Calculations on Sn2ZnO3 (space group Pmmn) with rVV10 yield a volume of 18.3 A^3/atom.